DFT results

| Crystal | Space group | Case | Functional | Remark | Result |
|---|---|---|---|---|---|
| ScZnTlC₂ | P-4m2 | - | MACE-MPA-0 (machine-learned potential) | without LO-TO splitting | top zone-centre optical mode 430 cm⁻¹ |
| Fe₆Co | C2/m | +0.8% biaxial strain in the (001) plane | PBE | - | mean density of states in a window of roughly ±0.2 eV centred on EF 0.725 states/eV per atom; DOS spin polarization near EF 19.83 %; maximum site-projected spin moment 2.490 μB; strain energy 1.307 meV/atom; direction-averaged in-plane stress σip (positive for tension) 2.736 GPa |
| AuInH4 | Cmmm | at 4.5 GPa | PBE+D3(BJ) | - | theoretical energy band gap 0.0 eV |
| Sn₄S₅Te₃ | Cm | +1.5% biaxial strain in the (100) plane | LDA | - | mean density of states in a window of roughly ±0.4 eV centred on EF 0.242 states/eV per atom |